Calculated properties

Compound & System & Theory & Remark & Molecular adsorption energy (negative if bound) [eV] \\
\hline
Mo(CO)6-treated amorphous SiO2 (4.1 OH/nm², Mo(CO)5 adsorbed, CO released) & H2 adsorbed, 1.45 nm² of surface per supercell & optB88-vdW//r2SCAN+rVV10 & not checked against measurements; one patch of a glass that a learned potential made; the slab has a lower form & -0.10 \\